First-principles data

Calculations on the neutral oxygen vacancy in O<sub>3</sub>SbTl (space group R-3) (30-site supercell) with r²SCAN yield a mean outward shift of the defect site's first shell of neighbours of -0.060 Å and a largest shift of a host atom of 0.210 Å.